DFT results

| Formula | Space group | Theory | Remark | Result |
|---|---|---|---|---|
| mercury palladium fluoride HgPdF4 | I4/mcm | r²SCAN | - | clamped-ion permittivity ε∞ computed with the r2SCAN functional 3.77 |
| MnTiO2F2 | I4_1md | a study of an altermagnet's splitting in HSE06 (with r2SCAN+U's k-mesh correction) | from a coarse k-mesh | HSE06 mean altermagnetic band splitting 0.078 eV |